Computed values

Q: What does transition-state theory on r²SCAN+rVV10 give for the reaction MoOCl4 → MoOCl4* (in which the surface's O-H bond parts) on a-HfO<sub>2</sub> (6.7 OH/nm²) (at a gas pressure of 10 Pa, in a 1.19 nm² simulation cell) (remark: this method missed its lab check on sticking probabilities; a structure isn't fully relaxed; includes a rearrangement of the surface; its electronic state is in doubt; one patch of a glass that a learned potential made; other bonds change too; with estimated vibrations)?
A: The log10 of the net turnover frequency in s⁻¹ at 150 °C, neglecting competing reactions is -10.4, the log10 of the net turnover frequency in s⁻¹ at 250 °C, neglecting competing reactions is -6.1, the log10 of the net turnover frequency in s⁻¹ at 350 °C, neglecting competing reactions is -3.2 and the log10 of the net turnover frequency in s⁻¹ at 450 °C, neglecting competing reactions is -1.1.